DFT results

When wurtzite AlN (P63mc) (-1% biaxial strain in the (0001) plane) is calculated with RPBE+D3(BJ), the harmonic mean of the directional hole effective masses is 0.685 m_0.

When ordered Mg3Sb0.5As1.5 (Cm, #8) is calculated with optB88-vdW, the harmonic mean of the directional hole effective masses is 0.154 m_0 and the Mg3Sb2–Mg3As2 mixing energy (P-3m1 endmembers as reference) is 16.51 meV per atom.